First-principles data

formula & system & method & remark & result \\
\hline
gaseous SeMe2 & name: dimethylselenium & G0W0@ωB97X-D3(BJ)//ωB97X-D3(BJ) & not checked against measurements & IE of occupied level 7, numbered from the top with degenerate levels merged 22.8 eV; IE of occupied level 8, numbered from the top with degenerate levels merged 24.4 eV \\
gaseous ScCl3(py) & name: trichloro(pyridine)scandium & G0W0@ωB97X-D3(BJ)//ωB97X-D3(BJ) & not checked against measurements & IE of occupied level 7, numbered from the top with degenerate levels merged 12.4 eV; IE of occupied level 8, numbered from the top with degenerate levels merged 12.7 eV; IE of occupied level 9, numbered from the top with degenerate levels merged 14.4 eV; IE of occupied level 10, numbered from the top with degenerate levels merged 15.3 eV; IE of occupied level 11, numbered from the top with degenerate levels merged 15.8 eV; IE of occupied level 12, numbered from the top with degenerate levels merged 16.3 eV \\